BiSb3Nb4O16 (space group P1) by GGA-PBEsol (remark: doubtful: the cell isn't fully relaxed) -> E_form -2.2 eV atom⁻¹
SrTlClBr2 (space group P21/m) by r²SCAN -> E_form -2.0 eV atom⁻¹
Ni2Sc2Sn (space group Cmmm) by GGA-PBEsol -> E_form -0.6 eV atom⁻¹
LiNaS2Zn (space group C2/c) by SevenNet-0 (machine-learned potential) -> E_form -1.0 eV atom⁻¹
CoGe3Li3Ni5 (space group Imm2) by PET-OMat-S (machine-learned potential) -> E_form -0.3 eV atom⁻¹
AgCl6Cs2Rh (space group Fm-3m) by r²SCAN -> E_form -1.4 eV atom⁻¹
InSc3Te6Tl2 (space group C2/m) by LDA -> E_form -0.9 eV atom⁻¹
BeSe4Zn3 (space group P-43m) by LDA (remark: doubtful: it includes the strain energy of another functional's geometry) -> E_form -0.7 eV atom⁻¹
SiTaTi (space group I4/mmm) by WC (remark: doubtful: it includes the strain energy of another functional's geometry) -> E_form -0.6 eV atom⁻¹
Pb7SSe5Te (space group R3m) by MS0 (remark: doubtful: it includes the strain energy of another functional's geometry) -> E_form -0.5 eV atom⁻¹
C5HfNb2Si2 (space group R3m) by r²SCAN -> E_form -0.1 eV atom⁻¹
CuInScY (space group F-43m) by LDA (remark: doubtful: it includes the strain energy of another functional's geometry) -> E_form -0.3 eV atom⁻¹
Ca3Rh4Sn4Sr (space group I4mm) by MS0 (remark: doubtful: it includes the strain energy of another functional's geometry) -> E_form -0.7 eV atom⁻¹
GeMo2 (space group P-31m) by PET-MAD-S 1.6 (machine-learned potential) -> E_form 0.4 eV atom⁻¹
CoSiSn (space group F-43m) by MACE-MPA-0 (machine-learned potential) -> E_form -0.1 eV atom⁻¹
AgCu2AlO4 (space group I-42m) by GGA-PBEsol -> E_form -1.1 eV atom⁻¹
TeAsI (space group P63mc) by MACE-MPA-0+D3(BJ) (machine-learned potential) -> E_form -0.3 eV atom⁻¹
AgHg2InS3Se (space group Cm) by HSE -> E_form -0.4 eV atom⁻¹
Al2Fe7 (space group P-3m1) by GGA-PBEsol -> E_form -0.2 eV atom⁻¹
Mg2Zr2Ga (space group I4/mmm) by r²SCAN -> E_form -0.3 eV atom⁻¹
GeSi3TaW (space group Amm2) by PET-MAD-S 1.6 (machine-learned potential) -> E_form -0.2 eV atom⁻¹
Mn3Pb (space group P6_3/mmc) by SevenNet-0 (machine-learned potential) -> E_form 0.4 eV atom⁻¹
Br3InSn (space group C2/m) by HSE -> E_form -0.8 eV atom⁻¹
Ba3Te6Ti2 (space group I4/mmm) by MACE-MPA-0 (machine-learned potential) -> E_form -1.2 eV atom⁻¹